Simulation summary

Task: estimate the r2SCAN+rVV10 result for one S atom on free-standing graphene with a six-atom hole (one ring) whose 6 rim atoms are replaced by O (remark: barely checked against measurements).
Answer: energy relative to an adatom on the pristine sheet (at its deepest site) -1.26 eV

Task: estimate the rev-vdW-DF2 result for Al/Rh-terminated RhAl(110) with one Rh atom 4.3 Å below the surface replaced by Nb.
Answer: height of Nb above the clean surface's top atoms -4.26 Å, displacement of Nb from the lattice site 0.07 Å, distance from Nb to the nearest Al 2.66 Å, distance from Nb to the nearest Rh 2.94 Å, Bader charge of Nb -0.19 e and largest displacement of a host atom 0.14 Å

Task: estimate the PBEsol on HSE06 geometries result for chromium substituting for magnesium in magnesium oxide (MgO) (charge +1, spin 3/2, about Oh symmetry, nucleus: Cr with 6 O at 2.02 Å, part of the defect and with the most spin).
Answer: net spin on the atom (in its Voronoi cell) 2.756 electrons

Task: estimate the r²SCAN result for a complex of beryllium substituting for boron and a missing boron atom in BN [F-43m] (energetically preferred configuration in each charge state) (remark: the pair may not be bound; not checked against measurements).
Answer: relaxation volume (charge -1, Fermi level at the valence band top) 4.1 Å³, relaxation volume (charge -1, Fermi level at the conduction band bottom) 3.6 Å³, slope of the formation energy with tensile biaxial strain in the (001) plane (charge -1, Fermi level at the valence band top, minimum over orientations) -170 meV/%, slope of the formation energy with tensile biaxial strain in the (001) plane (charge -1, Fermi level at the valence band top, maximum over orientations) -136 meV/%, slope of the formation energy with tensile strain under uniaxial stress along [110] (charge -1, Fermi level at the valence band top, minimum over orientations) -86 meV/% and slope of the formation energy with tensile strain under uniaxial stress along [110] (charge -1, Fermi level at the valence band top, maximum over orientations) -51 meV/%

Q: What does BEEF-vdW on rev-vdW-DF2 geometries give for an ordered monolayer of the amine C18H39N (R-NH2 → RNH2*, R = octadecyl) on clean Rh(111) (Γ = 4.6 molecules nm⁻², 2/cell) (remark: this kind of calculation missed its lab check; such changes were mostly too negative)?
A: The change in work function on coating is -3.06 eV.

Task: estimate the binary-encounter-Bethe (BEB) theory on Hartree-Fock orbitals with an ωB97M-V threshold result for gaseous CoEt(CO)4 (name: tetracarbonyl(ethyl)cobalt) (remark: not checked against measurements; its ionization threshold is unsure).
Answer: peak total electron-impact ionization cross section 18.0 Å² and electron energy at the peak of the ionization cross section 99 eV

Task: estimate the HSE result for vacant Al site near the boundary between Al2O3 and Al0.25Ga0.75N(0001) (depth 4.1 Å in Al0.25Ga0.75N, interface 2 = N-polar (000-1) Al0.25Ga0.75N meeting Al2O3, 4 N nearest neighbours) (remark: one site in one model; the defect moves or rebonds away from this site).
Answer: net spin moment (charge state +2) 1 μB, shortest distance across the vacancy, N-N (charge state +2) 1.44 Å and largest Hirshfeld spin of one atom, on N (charge state +2) 0.59 μB

Task: estimate the rev-vdW-DF2 result for an ordered monolayer of the aminosilane C22H49NSi (O-H* + R-SiMe2(NMe2) → O-SiMe2R* + HNMe2, R = octadecyl) on hydroxylated monoclinic HfO2(001) surface carrying 7.6 bridging OH per nm² (Γ = 2.53 molecules nm⁻², 2/cell) (remark: this kind of calculation missed its lab check; such tilts were far too large).
Answer: mean tilt of the tails from the surface normal 60.5 degrees

Task: estimate the binary-encounter-Bethe (BEB) theory on G0W0 levels//ωB97X-D3(BJ) result for gaseous TaEtCl2 (name: dichloro(ethyl)tantalum) (remark: not checked against measurements; a ground state's spin is unsure).
Answer: total electron-impact ionization cross section at 50 eV 18.1 Å², total electron-impact ionization cross section at 70 eV 18.6 Å², total electron-impact ionization cross section at 100 eV 17.8 Å², total electron-impact ionization cross section at 200 eV 13.7 Å², total electron-impact ionization cross section at 500 eV 7.87 Å² and total electron-impact ionization cross section at 1000 eV 4.72 Å²

Q: What does harmonic transition-state theory on optB88-vdW//rev-vdW-DF2 give for SiCl2F* → SiClF* + Cl* on the Si-terminated Mo5Si3(110) surface (remark: the same calculation in rev-vdW-DF2 missed its lab check on barriers)?
A: The log10 of the forward rate constant in s⁻¹ (200 °C) is 9.5, the log10 of the forward rate constant in s⁻¹ (300 °C) is 10.1, the log10 of the forward rate constant in s⁻¹ (400 °C) is 10.6 and the log10 of the backward rate constant in s⁻¹ (300 °C, per site at unit coverages) is 3.6.

Task: estimate the r2SCAN ΔSCF on r2SCAN+rVV10 geometries result for a surface O atom (bonded to H, and to Zr of the adsorbate; donating an H bond to Cl; level with the adsorbate-free surface's top heavy atom) beside reacted ZrCl4 (split into Cl3HOZr (with OH from the slab, on O) and Cl (on Ge)) on Ge(100)-(2×1), with one OH and one H on each dimer, and every OH on the same side of the row (coverage 0.78 per nm²) (remark: its lab check passed, but had no case like this; other products may be lower).
Answer: core-level O 1s binding energy (from the vacuum level of the adsorbate-free surface, calibrated to one measured line) 536.00 eV

Q: What does r²SCAN give for an O atom (bonded to 2 Ga and 1 Zn; 2.91 Å from the defect) at an O vacancy holding one H (charge -1; as H on metal; the missing O was bonded to 1 Ga and 3 Zn; nearest metals Zn at 1.5 Å, Ga at 1.7 Å, Zn at 2.0 Å, Zn at 2.3 Å and Ga at 3.5 Å) in amorphous indium gallium zinc oxide with an atomic ratio of In:Ga:Zn = 1:3:6 (remark: not checked against measurements; a learned potential made the glass; metals trap two of the electrons, and in HSE06 such forms are almost never as stable as charge +1; without the cell's charged background, about 0.2 eV higher per unit of positive charge; with the core hole its sign may differ)?
A: The initial-state O 1s binding-energy shift (relative to its element's mean in the defect-free film) is -0.07 eV and the initial-state O 1s binding-energy shift (relative to the same atom without the defect) is -0.18 eV.